Computed values

TaNb$_2$Au$_6$Pb$_3$ (space group Cmmm, no. 65) by PBEsol → calculated band-gap energy 0.00 eV
W$_2$SnS$_5$Te (space group Cm, no. 8) by rVV10 (remark: doubtful: the gap is so narrow that the bands may be crossed or inverted) → calculated band-gap energy 0.14 eV
In2Al3As5 (space group I-4m2), at 2 GPa by HSE06 → calculated band-gap energy 1.87 eV
CaLa$_2$CuAl$_3$Ge$_2$ (space group Amm2, no. 38) by PBEsol → calculated band-gap energy 0.00 eV
MgRh$_2$B$_2$ (space group I4/mmm, no. 139), fixed MgCo$_2$B$_2$ cell by HISS+SOC → calculated band-gap energy 0.00 eV
NiAl$_4$Ga (space group P4/mmm, no. 123), fixed NiAl$_4$Si cell by LDA → calculated band-gap energy 0.00 eV
GeSi$_6$C (space group R3m, no. 160), at 15 GPa by SCAN → calculated band-gap energy 0.00 eV
SiO2 (space group I41/amd) by r2SCAN → calculated band-gap energy 7.18 eV [experiment: SiO2 (α-quartz, P3121): band gap 8.9 eV]